Q: What does r2SCAN+rVV10 give for a free-standing (001) film of 5 cation layers cut from monoclinic (P21/c) HfO2 (bare) (remark: not checked against measurements)?
A: The out-of-plane distance between metal-ion layers 1 and 2, numbered from each free surface and averaged over the two is 2.633 Å and the out-of-plane distance between metal-ion layers 2 and 3, numbered from each free surface and averaged over the two is 2.629 Å.